Calculated properties

Task: estimate the PBE result for Au2LiP2 in I4/mmm.
Answer: unit-cell edge length a 4.350 Å, cell parameter along the c axis 9.779 Å, volumetric mass density 8.306 g cm⁻³ and mean nearest-neighbour distance 2.541 Å